Computed values

Q: What does binary-encounter-Bethe (BEB) theory on G0W0 levels//ωB97X-D3(BJ) give for gaseous nBuNH2 (name: butylamine) (remark: not checked against measurements)?
A: The electron energy at which the ionization cross section peaks is 74 eV.

Q: What does binary-encounter-Bethe (BEB) theory on G0W0 levels//ωB97X-D3(BJ) give for gaseous NHiPr (name: isopropylaminyl radical) (remark: not checked against measurements)?
A: The electron energy at which the ionization cross section peaks is 76 eV.